Simulation summary

r²SCAN+U predicts that monoclinic ErNiO$_{3}$ has a total magnetic moment μ$_{tot}$ excluding 4f electrons of 1 μB per formula unit and a magnetization excluding 4f moments of 0.22 T.
DFT (r2SCAN) gives Sm$_{2}$Fe$_{2}$O$_{3}$Se$_{2}$ [I4/mmm] a total magnetic moment μ$_{tot}$ excluding 4f electrons of 0.00 μB per formula unit.
r²SCAN+rVV10 predicts that Ho6MnTe2 [P-62m] has a total magnetic moment μ$_{tot}$ excluding 4f electrons of 0.78 μB per formula unit, a magnetization excluding 4f moments of 0.038 T and a percentage spin polarisation at E$_{F}$ without 4f moments of 9.
DFT (r2SCAN) gives PrRuO$_{3}$ [Pnma] a total magnetic moment μ$_{tot}$ excluding 4f electrons of 0.00 μB per formula unit.